Computed values

Task: estimate the PBEsol (partly with r²SCAN force constants) + T-matrix and Boltzmann transport result for Al on C's site in 4H-SiC in P63mc (4H polytype, hexagonal (h) C site, charge +4, 1 unpaired electron, Al relaxed off the site, like an interstitial beside a vacancy, no free-carrier scattering, 1e20 defects/cm³, averaged over directions) (remark: the same calculation in r2SCAN missed its lab check on dopants that give free carriers; the defect's scattering is probably a little low; leaves out scattering by the defect's spin or reorientation; rough, as its electronic state depends on the k-points; sensitive to a small gap between the defect's levels).
Answer: lattice thermal conductivity at 200 K 178 W/(m K), lattice thermal conductivity at 400 K 91.0 W/(m K) and lattice thermal conductivity at 600 K 66.0 W/(m K)

Task: estimate the PBEsol ΔSCF on HSE06 geometries result for an O atom (bonded to 3 Al at 1.77 to 1.81 Å; 4.1 Å from the defect's centre; 4.4 Å into the amorphous Al2O3 from the interface at the C face (000-1) of 4H-SiC) at an O vacancy (charge +2; 2.1 Å into the amorphous Al2O3 from the interface at the C face (000-1) of 4H-SiC) in a stack of Al₂O₃/4H-SiC(0001) (remark: atoms' shifts narrowly missed their lab check; one small model of the interface; includes a wider rearrangement of the stack).
Answer: core-level O 1s binding-energy shift (relative to the mean line inside the amorphous Al2O3 without the defect) 0.97 eV, initial-state part of the O 1s shift (relative to the mean line inside the amorphous Al2O3 without the defect) 1.02 eV and final-state (screening) part of the O 1s shift (relative to the mean line inside the amorphous Al2O3 without the defect) -0.05 eV

Task: estimate the r²SCAN+rVV10 result for one He atom in amorphous GeSe2 (at one cell's bottleneck, centred 2.21 Å from the nearest atom of the undisturbed glass, closest contact He to Se 2.81 Å, at the transition state) (remark: a learned potential made the glass).
Answer: harmonic wavenumber of the guest with the glass held still (highest mode) 360 cm-1 and harmonic wavenumber of the guest with the glass held still (2nd highest mode) 240 cm-1

Task: estimate the HSE06 on r²SCAN geometries result for an O atom (bonded to 1 Ga and 3 Zn; 3.15 Å from the defect) at an O vacancy (charge 0; the missing O was bonded to 3 In and 1 Zn; nearest metals Zn at 1.9 Å, In at 1.9 Å, In at 2.1 Å, In at 2.3 Å and Ga at 3.3 Å) in amorphous In-Ga-Zn oxide (In:Ga:Zn = 2:1:3) (remark: such values missed their lab check; a learned potential made the glass).
Answer: quadrupole coupling C_Q of ¹⁷O 2.18 MHz

Q: What does HSE06-D3(BJ)//r²SCAN+rVV10 give for the reaction C2H5* + H* → C2H6(g) (recombinative desorption) at two top atoms that face each other across a trough (In-C2H5 and P-H) on otherwise bare InP(110) (1.47 nm² surface cell) (remark: not checked against measurements)?
A: The reaction energy (to the separated products) is -0.43 eV, the reaction energy (to the adsorbed products, before desorption) is -0.76 eV and the desorption energy of the gaseous product is 0.33 eV.

Q: What does ωB97X-D3(BJ) give for Pt(CH₃)₂(CO)₂ + CH₃OH → PtH(CH₃O)(CH₃)₂(CO)₂ (gas phase, oxidative addition) (remark: the path may end in a higher isomer of the product)?
A: The reaction entropy at 298 K and 1 bar is -171.6 J/(mol K) and the zero-point contribution to the reaction enthalpy is 0.9 kJ/mol.

Task: estimate the HSE result for Ga on Si's site near the interface of amorphous SiO2 on amorphous InGaZnO4 (1.3 Å into the amorphous SiO2 from interface 1, at a site bonded to 4 O) (remark: one site in one model; a metastable level; this method missed its lab check).
Answer: transition level above valence band of amorphous InGaZnO4 (0/-1) 0.65 eV, transition level below conduction band of amorphous InGaZnO4 (0/-1) 1.97 eV, transition level above valence band of amorphous SiO2 (0/-1) 1.12 eV and transition level below conduction band of amorphous SiO2 (0/-1) 6.36 eV

Task: estimate the HISS result for a P substitutional on O (P(O)) in ZnO (total magnetization (μB): 0 for q = +5, 1 for q = +4, metastable minimum for q = +5) (remark: it has rearranged away from the named sites; the same atoms are lower as another defect; one charge is never the lowest (negative U); an unsure charge correction).
Answer: mass-weighted displacement ΔQ between the charge states (+5/+4) 5.94 amu^½ Å and largest displacement of an atom between the charge states (+5/+4) 0.45 Å

Q: What does rev-vdW-DF2 give for an ordered monolayer of the amine C6H7N (R-NH2 → RNH2*, R = phenyl) on clean MgO(100) (3.79 molecules per square nanometre, with 2 in the computational cell)?
A: The mean number of bonds to the surface is 1 per molecule and the mean bond length from the molecule's N to the surface's Mg is 2.36 Å.

Task: estimate the r²SCAN+rVV10 result for the reaction O-H* + Co(acac)2 → O-Co(acac)* + Hacac (first ligand exchange) on α-cristobalite SiO2(101) with 4.9 single silanols per nm² (1.63 nm² cell) (remark: not checked against measurements).
Answer: desorption energy of the gaseous product 1.17 eV

Q: What does optB86b-vdW on r²SCAN geometries give for Os migration by the vacancy mechanism in MoP in P-6m2 (on P's site, paired with a vacancy of P, rich limits set by the pure elements or spontaneous vacancies, ignoring other compounds) (remark: the same calculation in r2SCAN missed its lab check; an upper bound; diffusion in real samples may be far faster)?
A: The activation energy of diffusion with equilibrium vacancies (Mo-rich) is 3.06 eV and the activation energy of diffusion with equilibrium vacancies (P-rich) is 4.43 eV.

Q: What does rev-vdW-DF2 give for SiCl adsorbed on the O-precovered (12.1 nm⁻²), Si-terminated (112) surface of tetragonal WSi₂ (surface cell area 1.24 nm²) (remark: this method missed its lab check on clean surfaces; the surface itself rearranges; the layer rearranges into a higher form than its reference, and a lower one may exist; an adsorbed state may be short-lived; may include a further rebuilding of the surface)?
A: The formation energy (against SiH4(g), HCl(g) and H2(g)) is -0.57 eV and the change in adsorption energy from the clean surface (positive if weaker) is 0.55 eV.

Q: What does r²SCAN molecular dynamics give for a primary knock-on nitrogen atom in Si₂N₂O (single 29.7 eV recoil event, 200-atom sinoite supercell with a > b > c at 0 K, struck atom 3-fold coordinated by Si, momentum along [0.71 -0.33 1], at 32° to the direction of a bonded atom, initial line of flight passing 0.9 Å from the Si atom 1.4 Å ahead)?
A: The kinetic energy of the struck atom (at 292.04 fs) is 0.27 eV.

Task: estimate the ωB97X-D3(BJ) result for gaseous WO2(OH)Cl.
Answer: dipole moment 3.18 D

Task: estimate the HSE06 (relaxed in HSE06) result for O interstitial defect in a low-density amorphous InGaZnO₄ network (5.53 g cm⁻³) (at a site where it rests at charge 0 as a peroxide ion, with O bonded to Zn at 1.89 Å, In at 2.10 Å, and O bonded to Ga at 1.88 Å, Zn at 2.13 Å) (remark: a learned potential made the glass; not checked against measurements, and a related check on crystals missed; the RPA puts such levels lower in energy; one site in one model).
Answer: transition level below conduction band (0/-2) 1.10 eV

Task: estimate the GGA-PBEsol result for the bcc W Σ5 (210)[001] symmetrical tilt grain boundary containing Sn (solute concentration per unit boundary area: 1.11 nm⁻²) (remark: the same calculation in r2SCAN missed its lab check).
Answer: segregation energy from its most stable site in bulk W (negative if bound) (most stable site) -1.21 eV

Q: What does DFT-LDA give for strontium-doped Hf₀.₅Zr₀.₅O₂ in the polar Pca2_1 phase, Sr on 6.25% of cation sites with compensating V_O on 3.12% of O sites (lattice-matched to the polar phase's (111) plane under +2% biaxial strain, own minimum-energy orientation, cation disorder from a single Hf₁₅Zr₁₅Sr₂O₆₂ SQS) (remark: not checked against measurements; the best-oriented polar phase is strongly distorted)?
A: The energy relative to the polar Pca21 film is -7.4 meV per formula unit.

Task: estimate the TASK on r²SCAN geometries result for In₂O₃ (Ia-3) doped on O sites at an atomic ratio Br/(Br + O) = 4.17% (1.9×10²¹ cm⁻³) (neutral dopants in a periodic supercell, undoped r2SCAN lattice parameters, without SOC) (remark: not checked against measurements).
Answer: Fermi level above the conduction band edge 1.594 eV

Q: What does r²SCAN give for interstitial Ge in Mo2N in I41/amd?
A: The Bader charge of Ge is -0.59 e, the magnetic moment of Ge is 0 μB, the relaxation volume is 18.8 Å³, the shortest Ge-Mo distance is 2.32 Å and the shortest Ge-N distance is 2.89 Å.

Q: What does HSE give for the O self-interstitial complexed with an Y substitutional on Al (Oᵢ–Y(Al)) in alpha-Al₂O₃ (charge +1, spin 1/2, about C1 symmetry, nucleus: O with 3 Al at 1.85 to 1.98 Å and 1 Y at 2.31 Å, 3.34 Å from the atom with the most spin)?
A: The isotropic ¹⁷O hyperfine coupling a is -12.5 MHz, the axial ¹⁷O hyperfine coupling b (A∥ = a + 2b) is -8.23 MHz, the quadrupole coupling eQVzz/h of ¹⁷O is 2.51 MHz, the field-gradient asymmetry η is 0.87, the net spin on the atom (in its Voronoi cell) is 0.046 electrons and the net s spin on the atom (in its PAW sphere) is 0.002 electrons.

Task: estimate the optB88-vdW//rev-vdW-DF2 result for CO adsorbed on the Al/Rh-terminated (110) surface of RhAl precovered with Al at 11.9 nm⁻² (surface cell area 1.01 nm²) (remark: the same calculation in rev-vdW-DF2 missed its lab check on clean surfaces; the surface itself rearranges).
Answer: adsorption energy (negative if bound) -0.90 eV and change in adsorption energy from the clean surface (positive if weaker) 0.91 eV

Task: estimate the PBEsol + non-self-consistent spin-orbit coupling on rescaled r²SCAN geometries result for a free-standing 1.7 nm thick (010) film of HfSi2 in Cmcm (11 atomic layers, both faces Si-terminated and cut 2.10 Å above the next Hf layer, 300 K, current along [100]) (remark: not checked against measurements).
Answer: ballistic conductance per width 11.3 G₀/nm, ballistic conductance per cross-sectional area 0.517 ×10¹⁵ S/m², ratio to the bulk's ballistic conductance per area 1.40 and ratio to the bulk's conductivity (at the same constant relaxation time) 1.18

Q: What does HSE06 on r²SCAN geometries give for an In atom (bonded to 5 O; 3.60 Å from the defect) at an O vacancy holding one H (charge -1; as H on metal; the missing O was bonded to 1 In and 3 Ga; nearest metals In at 1.5 Å, Ga at 1.7 Å, Ga at 2.1 Å, Ga at 2.7 Å and Ga at 3.0 Å) in a-In-Ga-O (cation ratio In:Ga = 1:1) (remark: such values missed their lab check, which had only other elements; a learned potential made the glass; metals trap two of the electrons, and in HSE06 such forms are almost never as stable as charge +1; includes a lasting rearrangement of the glass)?
A: The quadrupole coupling C_Q of ¹¹⁵In is 369 MHz.

Q: What does LAK on r²SCAN geometries give for AlP:Si (F-43m, N_Si = 7.6×10²⁰ cm⁻³, 3.12% of P sites) (neutral dopants in a periodic supercell, lattice constants fixed at the undoped r2SCAN values, -43m site symmetry, without SOC) (remark: not checked against measurements; another form is close in energy, and other methods may prefer it; its carriers are neither clearly free nor bound; the valence band edge is ill-defined)?
A: The theoretical mean energy of the minority-spin impurity band in the gap (above the valence band edge) is 0.21 eV, the theoretical bottom of the minority-spin impurity band in the gap (above the valence band edge) is -0.05 eV, the theoretical top of the minority-spin impurity band in the gap (above the valence band edge) is 0.39 eV, the filling of the minority-spin impurity band in the gap is 67 %, the share on Si of the minority-spin impurity band in the gap is 24 % and the share on Si's neighbors of the minority-spin impurity band in the gap is 18 %.